## oxygen vacancy, low-density amorphous InGaZnO₄, 5.53 g/cc, sample #1, 168 atoms
r2SCAN + transition-state theory results
remark: a learned potential made the glass; not checked against measurements
lg(D / cm² s⁻¹) at 100 °C for q = +2: -20.4
lg(D / cm² s⁻¹) at 200 °C for q = +2: -16.5
lg(D / cm² s⁻¹) at 300 °C for q = +2: -14.0
lg(D / cm² s⁻¹) at 400 °C for q = +2: -12.2